DFT results

| Crystal | Space group | Theory | Result |
|---|---|---|---|
| Ga3Co8Fe4Si | R-3m, No. 166 | r²SCAN | avg. Bader charge (Fe) 0.38 e; avg. Bader charge (Co) -0.29 e; avg. Bader charge (Ga) 0.22 e; avg. Bader charge (Si) 0.15 e |
| RuCo3Zr2 | P63/mmc, No. 194 | r²SCAN | avg. Bader charge (Zr) 1.46 e; avg. Bader charge (Co) -0.55 e; avg. Bader charge (Ru) -1.27 e |
| ScZrPdIn | P4mm | r²SCAN | avg. Bader charge (Sc) 1.50 e; avg. Bader charge (Zr) 1.15 e; avg. Bader charge (Pd) -1.58 e; avg. Bader charge (In) -1.07 e |
| C16H12FeN6S4 | P21/c | r2SCAN+rVV10 | avg. Bader charge (Fe) 1.57 e; avg. Bader charge (C) 0.25 e; avg. Bader charge (N) -1.41 e; avg. Bader charge (H) 0.18 e; avg. Bader charge (S) 0.18 e |
| CaSbTe2F | P4/nmm, No. 129 | r2SCAN+rVV10 | avg. Bader charge (Ca) 1.61 e; avg. Bader charge (Sb) 0.59 e; avg. Bader charge (Te) -0.66 e; avg. Bader charge (F) -0.88 e |
| K2SnBr6 | P21/c | r2SCAN+rVV10 | avg. Bader charge (K) 0.86 e; avg. Bader charge (Sn) 1.79 e; avg. Bader charge (Br) -0.59 e |
| UHgTl2Br6 | P1, No. 1 | r2SCAN+U | avg. Bader charge (Tl) 0.72 e; avg. Bader charge (Hg) 0.03 e; avg. Bader charge (U) 2.25 e; avg. Bader charge (Br) -0.62 e |
| Al2SnO4F2 | Pnma | r²SCAN | avg. Bader charge (Al) 2.61 e; avg. Bader charge (Sn) 2.53 e; avg. Bader charge (O) -1.48 e; avg. Bader charge (F) -0.91 e |
| NaCa2ScBr8 | P2/m | r2SCAN+rVV10 | avg. Bader charge (Na) 0.88 e; avg. Bader charge (Ca) 1.57 e; avg. Bader charge (Sc) 1.95 e; avg. Bader charge (Br) -0.75 e |
| K3GeSe3 | C2/m | r2SCAN+rVV10 | avg. Bader charge (K) 0.81 e; avg. Bader charge (Ge) 0.78 e; avg. Bader charge (Se) -1.06 e |
| TlFr4Br5 | I4, No. 79 | r2SCAN+rVV10 | avg. Bader charge (Fr) 0.84 e; avg. Bader charge (Tl) 0.67 e; avg. Bader charge (Br) -0.81 e |
| InCrB2O6 | R-3, No. 148 | r2SCAN+U | avg. Bader charge (In) 2.06 e; avg. Bader charge (Cr) 1.96 e; avg. Bader charge (B) 2.42 e; avg. Bader charge (O) -1.48 e |
| ReCsO2Cl4 | P21/c, No. 14 | r²SCAN | avg. Bader charge (Cs) 0.90 e; avg. Bader charge (Re) 2.66 e; avg. Bader charge (O) -0.70 e; avg. Bader charge (Cl) -0.54 e |
| Au7In2Ge2 | C2/m | r²SCAN | avg. Bader charge (Au) -0.40 e; avg. Bader charge (In) 0.85 e; avg. Bader charge (Ge) 0.54 e |
| Sn4Ir4Ba3 | I-43m, No. 217 | r²SCAN | avg. Bader charge (Ba) 1.22 e; avg. Bader charge (Ir) -1.06 e; avg. Bader charge (Sn) 0.14 e |
| FeScSi | I4/mmm, No. 139 | r²SCAN | avg. Bader charge (Sc) 1.50 e; avg. Bader charge (Fe) -0.05 e; avg. Bader charge (Si) -1.44 e |